DFT results

crystal & symmetry & system & functional & remark & result \\
\hline
Ag2BiO3 & No. 7 & +2.25% shear strain between [100] and [010] & PBEsol & doubtful: it relaxed to a cell whose proportions differ from the given one's by over 8% & hole mass (harmonic mean over directions) 1.292 m_e; energy relative to the unstrained cell 0.456 meV/atom; shear stress 0.441 GPa \\
CsLuF4 & R-3m & - & PET-MAD-S 1.6 (machine-learned potential) & - & volume 18 Å³ per atom \\
Ta2MoSi6 & No. 21 & - & SCAN & - & density of states within about 0.2 eV of the Fermi level 0.295 states/eV per atom \\
CuHgMnO4 & No. 63 & - & r2SCAN & - & theoretical gap between filled and empty bands at the mesh's k-points, which can be wider than the band gap (0 if under 0.1 eV) 0.00 eV \\
HfZr3O8 & Amm2 & - & PBE0@PBE & - & theoretical smallest direct gap 6.937 eV \\
RbBiO2 & No. 166 & - & MACE-MPA-0 (machine-learned potential) & without LO-TO splitting & top optical phonon 358 cm⁻¹ \\
ordered Sc0.75In0.25N & No. 65 & -2% uniaxial strain along [001] & PBE & - & theoretical band gap 0.7 eV \\
ordered Hf0.5Zr0.5GeO4 & No. 119 & - & PBE0@PBE & - & theoretical smallest direct gap 6.601 eV \\
Ba2ZrFeO6 & No. 225 & - & r2SCAN & - & density of states within about 0.2 eV of the Fermi level 0.158 states/eV per atom; spin polarisation near the Fermi level 100 %; largest spin moment on one atom 3.476 μB \\
InScAl2O6 & P21/c & +0.5% biaxial strain in the (001) plane & PBE & - & volume 11 Å³ per atom \\
ZrGe3O8 & No. 47 & - & PBEsol & - & volume 10 Å³ per atom \\
WCu & R-3m & - & PBEsol & - & energy of formation 0.4 eV per atom \\
NiAg3 & No. 221 & - & EAM (force field) & - & bulk modulus 118 GPa \\
ScInBN3 & No. 156 & - & LDA & - & volume 10 Å³ per atom \\
ordered Cd0.5Zn0.5O & No. 156 & - & PBEsol & without LO-TO splitting & top optical phonon 535 cm⁻¹ \\
GaAsP2Te6 & No. 146 & - & rVV10 & - & theoretical band gap 0.3 eV \\